Simulation summary

Task: estimate the HISS result for O vacancy with added S near the amorphous SiO2/amorphous InGaZnO4 interface (0.8 Å from interface 1 on the amorphous InGaZnO4 side) (remark: one site in one model; a metastable level in HSE06; includes a wider rearrangement of the stack; an unsure charge correction; the same calculation in HSE06 missed its lab check).
Answer: +4/+3 trap level above the valence band edge of amorphous InGaZnO4 2.30 eV